First-principles data

monoclinic Sn5CdO6 (Cm) (uniaxially strained by +1.5% along [100]) was studied in PBE+D3(BJ), where its computed smallest direct gap equals 1.273 eV.